According to GGA-PBEsol, tetragonal Sr4Li3AgTe4F4 in I-42m ([110] axis strained uniaxially by -3%) has a CBM effective mass of 0.30 m0. According to TASK, tetragonal Pb2ZrSnO6 in P4/mmm has a CBM effective mass of 0.33 m0. According to rev-vdW-DF2, triclinic AuFeFBr3 in P1 (remark: doubtful) has a CBM effective mass of 8.02 m0. At the GGA-PBEsol level, CsBe4As3 in P4/mmm (-3% uniaxial strain along [001]) (remark: doubtful) shows a CBM effective mass of 0.34 m0. At the r2SCAN+rVV10 level, triclinic C9H5N in P-1 ((001) plane strained biaxially by +1.5%) shows a CBM effective mass of 2.00 m0. At the HSE06+D3 level, hexagonal Kr in P63/mmc (pressure: 2 GPa) shows a CBM effective mass of 0.41 m0. Experiment gives Kr (solid, Fm-3m) at ambient pressure an electron mass of 0.5 m_e (from Wannier series of methyl iodide impurity, impurity absorption spectra). According to r2SCAN+D4, alpha-tetrathiafulvalene (C6H4S4) in P21/c ((001) plane strained biaxially by +1%) (remark: doubtful) has a CBM effective mass of 1.40 m0. According to r²SCAN, monoclinic Ga2Al8P4Sb5As in C2 ((001) plane strained biaxially by +1%) has a CBM effective mass of 0.22 m0.